Calculated properties

compound	symmetry	case	theory	remark	result
PbS₂	-	(010) thin film, thickness: approx. 10 Å	rMS-RPBEl	-	electron affinity 3.15 eV
Y6C2PS3	C2/m	B substituting for C, 1 in 6	DFT-r2SCAN	-	density of states within about 0.4 eV of the Fermi level 0.152 states/eV per atom
rhombohedral ordered In₀.₆₂₅Al₀.₃₇₅As₀.₅Sb₀.₅	R3m, rhombohedral	neutral V_{As} defect (site 1 of 4), calculated in a cell of 48 atoms	DFT-PBEsol	doubtful	net spin moment of the cell 0.104 μB; largest spin moment on one atom 0.010 μB
monoclinic ordered Ga₀.₈Al₀.₂As₀.₂Sb₀.₈	Cm, monoclinic	-	DFT-PBEsol	-	volume 27.6 Å³/atom